Computed values

| Formula | Space group | Case | Theory | Remark | Surface energy γ [J m-2] |
|---|---|---|---|---|---|
| monoclinic InAl3As4(010) surface | Cm | 10.2 Å slab | PET-OMAD-S (machine-learned potential) | - | 0.63 |
| WMoN2 | P3m1 | (11-20) surface, 5.8 Å film | DFT (PBE) | doubtful: it includes the strain energy of another functional's geometry | 1.34 |
| rhombohedral ScAlSb2(11-20) surface | R3m | 4.5 Å slab | DFT (PBE) | doubtful: the cells may differ in a second way, such as a distortion that only some of them made, so their differences needn't come from the stated change | 0.36 |
| orthorhombic WMoC(010) surface | P21212 | 7.8 Å slab | PET-OMat-S (machine-learned potential) | - | 2.97 |